Calculated properties

| formula | space group | system | theory | result |
|---|---|---|---|---|
| BaEr2PtO5 | Pnma | temperature: 300 | r²SCAN | lattice thermal conductivity in its best direction at 300 K by the Boltzmann equation in r2SCAN 2.02 W/(m K); mean lattice thermal conductivity with one isotope of each element at 300 K by the Boltzmann equation in r2SCAN 1.74 W/(m K); share of the heat-carrying phonons' scattering that is by four-phonon collisions at 300 K by the Boltzmann equation in r2SCAN 13.0 %; free path beyond which half of the heat is carried at 300 K by the Boltzmann equation in r2SCAN 6.8 nm; lattice thermal conductivity along a at 300 K by the Boltzmann equation in r2SCAN 1.70 W/(m K); lattice thermal conductivity along b at 300 K by the Boltzmann equation in r2SCAN 2.02 W/(m K) |
| BeAl2S4 | Fd-3m | temperature: 300 | r²SCAN | lattice thermal conductivity in its best direction at 300 K by the Boltzmann equation in r2SCAN 14.25 W/(m K); mean lattice thermal conductivity with one isotope of each element at 300 K by the Boltzmann equation in r2SCAN 14.44 W/(m K); share of the heat-carrying phonons' scattering that is by four-phonon collisions at 300 K by the Boltzmann equation in r2SCAN 4.0 %; free path beyond which half of the heat is carried at 300 K by the Boltzmann equation in r2SCAN 49.5 nm; lattice thermal conductivity along a at 300 K by the Boltzmann equation in r2SCAN 14.25 W/(m K); lattice thermal conductivity along b at 300 K by the Boltzmann equation in r2SCAN 14.25 W/(m K) |
| BeSiF$_{6}$ | No. 148 | temperature: 300 | r²SCAN | lattice thermal conductivity in its best direction at 300 K by the Boltzmann equation in r2SCAN 5.81 W/(m K); mean lattice thermal conductivity with one isotope of each element at 300 K by the Boltzmann equation in r2SCAN 4.87 W/(m K); share of the heat-carrying phonons' scattering that is by four-phonon collisions at 300 K by the Boltzmann equation in r2SCAN 12.3 %; free path beyond which half of the heat is carried at 300 K by the Boltzmann equation in r2SCAN 4.8 nm; lattice thermal conductivity along a at 300 K by the Boltzmann equation in r2SCAN 4.39 W/(m K); lattice thermal conductivity along b at 300 K by the Boltzmann equation in r2SCAN 4.39 W/(m K) |
| AlAuZn$_{2}$Te$_{4}$ | No. 31 | temperature: 300 | r2SCAN+rVV10 | lattice thermal conductivity in its best direction at 300 K by the Boltzmann equation in r2SCAN 1.38 W/(m K); mean lattice thermal conductivity with one isotope of each element at 300 K by the Boltzmann equation in r2SCAN 1.25 W/(m K); share of the heat-carrying phonons' scattering that is by four-phonon collisions at 300 K by the Boltzmann equation in r2SCAN 27.2 %; free path beyond which half of the heat is carried at 300 K by the Boltzmann equation in r2SCAN 63.6 nm; lattice thermal conductivity along a at 300 K by the Boltzmann equation in r2SCAN 1.38 W/(m K); lattice thermal conductivity along b at 300 K by the Boltzmann equation in r2SCAN 1.03 W/(m K) |
| AlMg$_{2}$AsN$_{4}$ | No. 82 | temperature: 300 | r2SCAN+rVV10 | lattice thermal conductivity in its best direction at 300 K by the Boltzmann equation in r2SCAN 64.88 W/(m K); mean lattice thermal conductivity with one isotope of each element at 300 K by the Boltzmann equation in r2SCAN 65.30 W/(m K); share of the heat-carrying phonons' scattering that is by four-phonon collisions at 300 K by the Boltzmann equation in r2SCAN 1.8 %; free path beyond which half of the heat is carried at 300 K by the Boltzmann equation in r2SCAN 148.8 nm; lattice thermal conductivity along a at 300 K by the Boltzmann equation in r2SCAN 61.54 W/(m K); lattice thermal conductivity along b at 300 K by the Boltzmann equation in r2SCAN 61.54 W/(m K) |
| rock-salt ZnO | Fm-3m | - | r²SCAN | lattice thermal conductivity in its best direction at 300 K by the Boltzmann equation in r2SCAN 10.15 W/(m K); ratio of the lattice thermal conductivity to the linear expansion at 300 K in r2SCAN 0.73 MW/m |
| digallium pentatelluride | No. 87 | - | r2SCAN+rVV10 | lattice thermal conductivity in its best direction at 300 K by the Boltzmann equation in r2SCAN 4.28 W/(m K) |
| WAl$_{2}$O$_{6}$ | No. 136 | temperature: 300 | r²SCAN | lattice thermal conductivity in its best direction at 300 K by the Boltzmann equation in r2SCAN 14.58 W/(m K); mean lattice thermal conductivity with one isotope of each element at 300 K by the Boltzmann equation in r2SCAN 14.14 W/(m K); share of the heat-carrying phonons' scattering that is by four-phonon collisions at 300 K by the Boltzmann equation in r2SCAN 3.7 %; free path beyond which half of the heat is carried at 300 K by the Boltzmann equation in r2SCAN 60.2 nm; lattice thermal conductivity along a at 300 K by the Boltzmann equation in r2SCAN 14.58 W/(m K); lattice thermal conductivity along b at 300 K by the Boltzmann equation in r2SCAN 14.58 W/(m K) |